Calculated properties

| compound | space group | system | functional | remark | result |
|---|---|---|---|---|---|
| Na2NiTiO4 | P2/c, #13 | - | r²SCAN+U | - | E_f -2.31 eV/atom |
| Li2Zr2N3 | R-3m, #166 | - | r²SCAN+rVV10, from the optical spectrum | - | intraband plasma frequency 3.96 eV |
| Ba3GeO(1 1 0) surface | Pm-3m, #221 | - | r²SCAN+rVV10 | - | E_surf 0.52 J m⁻² |
| ordered Ga0.25Al0.75As(1 0 2) surface | I-42m, #121 | - | r2SCAN | - | IP 5.52 eV |
| CaRh2As2(1 0 5) surface | I4/mmm, #139 | - | r2SCAN | - | workfunction 3.47 eV |
| La2YMg2 | R-3m, #166 | - | r2SCAN | - | B0 34 GPa |
| AlTa8IO25 | I-4, #82 | - | HSE06 | - | calculated electronic band gap 2.10 eV |
| AcFeO3 | Imma, #74 | - | r2SCAN | - | density ρ 8.72 g/cm^3; decomposition energy ΔEd (compound minus competing phases) -108 meV atom⁻¹; E_coh 6.12 eV/atom |
| ReTeSe | F-43m | (111) surface | r²SCAN+rVV10 | may be polar | E_surf 1.01 J m⁻² |
| Y3O2NS | P6_3mc, #186 | - | HSE06 | - | calculated minimum vertical gap between the valence and conduction bands 3.40 eV; density ρ 4.86 g/cm^3 |
| CoRh3O6 | R-3, #148 | temperature: 300 | Boltzmann equation in PET-MAD, on a structure that the potential relaxed and DFT didn't | - | wave-like tunneling fraction of κL at room temperature from the Boltzmann transport equation with a machine learning potential 2.82 %; 4-phonon scattering normalised by total scattering for heat-transporting modes at room temperature (phonon Boltzmann equation, MLFF) 3.9 %; phonon MFP at 50% of cumulative κL at room temperature from the Boltzmann transport equation with an MLIP 68.9 nm; a-axis lattice thermal conductivity at room temperature (BTE, machine-learned potential) 10.82 W/m·K; κL along b at room temperature (BTE, MLIP) 10.82 W/m·K; MLIP-based BTE lattice thermal conductivity along c at room temperature 11.71 W/m·K |
| GaVO3 | R-3, #148 | - | r²SCAN+U | - | shear modulus μ 89 GPa; Young's modulus 237 GPa |
| ordered Ge0.5Si0.5 | R-3m, #166 | temperature: 300 | HSE06 | - | phonon thermal conductivity in the direction of highest conductivity at room temperature from HSE06 Boltzmann transport calculations 94.85 W/m·K; average lattice thermal conductivity without isotope scattering at room temperature from the Boltzmann transport equation using HSE06 107.33 W/m·K; fractional four-phonon scattering rate Γ4/Γ_tot of heat-carrying phonons at room temperature from the HSE06 Boltzmann transport equation (BTE) 6.5 %; Λ50 at room temperature (phonon BTE, HSE06) 1143.2 nm; a-axis lattice thermal conductivity at room temperature (BTE, HSE06) 94.85 W/m·K; HSE06 phonon thermal conductivity in the b direction at room temperature from Boltzmann transport theory 94.85 W/m·K |
| LiPd2Be15(10-11) surface | R-3m, #166 | - | r2SCAN | - | E_surf 2.10 J m⁻² |
| Cu2ZnNiO4 | P4_122, #91 | - | r²SCAN+U | - | highest magnetic moment on any atom 1.64 Bohr magnetons; saturation magnetization 0.00 T; energy by which FM order is favored over the best competing order -78.8 meV per magnetic atom |
| CdGaAsS | Pmn2_1, #31 | wavelength: 530, thickness: 600, diameter: 10, bias: 0.5, gap: HSE06, bands: semilocal, shift: -0.17 | HSE06, with r²SCAN's spin-orbit correction and a shift set by hand | with an input set by hand | calculated absorber energy bandgap (Eg) in the photodiode 1.36 eV |